Computed values

[r2SCAN meta-GGA] LaCo₂B₆ (space group Immm, no. 71): La 5d contribution to N(EF) in states per eV per La atom = 0.15, La 4f contribution to N(EF) in states per eV per La atom = 0.078, Co 3d contribution to N(EF) in states per eV per Co atom = 0.76, B 2p contribution to N(EF) in states per eV per B atom = 0.14
[r2SCAN meta-GGA] LaNiZn (space group C2/m, no. 12): La 5d contribution to N(EF) in states per eV per La atom = 0.82, La 4f contribution to N(EF) in states per eV per La atom = 0.11, Ni 3d contribution to N(EF) in states per eV per Ni atom = 0.37, Zn 3d contribution to N(EF) in states per eV per Zn atom = 0.008